Q: What does PET-OMAD-S (machine-learned potential) give for HfZrZn2 in P4mm (remark: without LO-TO splitting)?
A: The highest optical phonon frequency at Γ is 190 cm⁻¹.